We ran r2SCAN meta-GGA on Y3TlN in Pm-3m and found that its calculated energy gap is 0.00 eV. When DyNiGe2 in Cmcm is calculated with r2SCAN meta-GGA, the mass density is 8.72 g/cm³, the E_hull (compound itself excluded from the hull) is -16 meV atom⁻¹ and the N(EF) is 0.38 per eV per atom.